With harmonic transition-state theory on optB88-vdW//rev-vdW-DF2, we obtain for the bond-breaking step SiF₄* → SiF₃* + F* on silicon-precovered iridium (211), 16.4 Si nm⁻² (in-plane cell area 1.09 nm²) (remark: the same calculation in rev-vdW-DF2 missed its lab check on clean surfaces' barriers; the surface itself rearranges; the layer rearranges into a lower form than its reference; the layer is metastable) a log10(k1/s⁻¹), forward step, T = 200 °C of 1.3, a log10(k1/s⁻¹), forward step, T = 300 °C of 3.1, a log10(k1/s⁻¹), forward step, T = 400 °C of 4.3 and a log10 of the reverse rate constant in s⁻¹ at 300 °C, per site at unit coverages of -2.9.
With PBEsol on HSE06 geometries, we obtain for Nb on Si's site in diamond cubic Si in Fd-3m (charge -1, spin 1, about Td symmetry, nucleus: Si with 4 Si at 2.34 to 2.36 Å, 3.89 Å from the atom with the most spin, mean of 12 alike) (remark: the isotropic part lacks core polarization) a ²⁹Si Fermi contact term of -26.2 MHz and an axial component b of the ²⁹Si hyperfine tensor (A∥ = a + 2b) of -0.61 MHz.
With r²SCAN+rVV10//rev-vdW-DF2, we obtain for the reaction Mo((CH3)3CN)2(N(CH3)2)2(g) + 6 H2(g) → Mo(s) + 2 CH3NCH2(g) + N2(g) + 8 CH4(g) (remark: this method missed its lab check, putting depositions too far uphill) a ΔE_rxn (electronic) of -3.03 eV, a reaction Gibbs energy at 200 °C with all gaseous species at partial pressures of 1 bar of -5.91 eV, a reaction Gibbs energy at 300 °C with all gaseous species at partial pressures of 1 bar of -6.58 eV and a reaction Gibbs energy at 400 °C with all gaseous species at partial pressures of 1 bar of -7.22 eV.
With ωB97M-V//PBE0-D3(BJ), we obtain for gaseous ScCl2 a spin multiplicity 2S+1 of the electronic ground state of 2.
With HSE06 on r²SCAN+rVV10 geometries, we obtain for the tetragonal (P42/nmc) phase of ZrO₂ doped with Dy on 18.8% of cation sites, with 4.69% of the O sites vacant for charge compensation (no applied stress, one SQS realization with cell contents Zr₂₆Dy₆O₆₁) (remark: not checked against measurements; the polar phase is strongly distorted; a more distorted form of the stress-free polar phase is lower; nearer to cubic than to tetragonal; 4f levels left out) a top of the occupied states relative to that of the polar Pca2_1 phase, anion-aligned of 0.04 eV and a conduction-band offset relative to the polar Pca21 phase (anion-aligned) of 0.43 eV.
With rev-vdW-DF2, we obtain for HNEt2 adsorbed on bare Rh(111) (molecularly adsorbed at 1.01 per nm²) a shortest bond from adsorbate N to surface Rh of 2.18 Å.
Calculations on a C atom (in CH4AlO; bonded to 3 H and Al) of the adsorbed product of the step O-AlMe2* + H2O → O-AlMe(OH)* + CH4 (earlier: AlMe3 monomer binds at O-H and loses Me as CH4) on non-crystalline InGaZnO₄ carrying 6.9 OH per nm² of surface (areal coverage of 0.86 per square nanometer) with HSE06 ΔSCF on r²SCAN+rVV10 geometries (remark: not checked against measurements; one small patch, and a learned potential made the glass; the surface is metastable, as it has a lower form; the product may have lower forms) yield a C 1s binding energy shift relative to C bonded to 3 H and Al in gas-phase trimethylaluminum of -1.61 eV.
Calculations on the wet-etch step in which aqueous F⁻ breaks the Nb-N bond of NbO(OH)₂-NHNbO(OH)₂ (a surface cluster model of surface-oxidized niobium nitride) (3 additional explicit waters, etchant concentration 1 mol/L, via initial coordination of the entering group to the metal) with ωB97M-V/SMD//B3LYP-D4 (remark: this method missed its lab check; the vibrations don't confirm a saddle; the metal has fewer neighbors than in many solids, so may react far more easily than its film; the metal may hold too few waters; ωB97M-V's barriers on metals are below measured ones; forms with a further bridge, which can be much lower, were left out) yield a ΔE‡_elec(gas) contribution to ΔG‡ (25 °C) of 61.5 kJ/mol, an implicit solvation contribution to the free energy barrier at 25 °C of -3.8 kJ/mol, a zero-point correction to the Gibbs free energy barrier at 25 °C of -5.5 kJ/mol, a thermal enthalpy contribution to the Gibbs free energy of activation at 25 °C of -1.6 kJ/mol and an entropic contribution (−TΔS‡) to the Gibbs free energy of activation at 25 °C of 2.9 kJ/mol.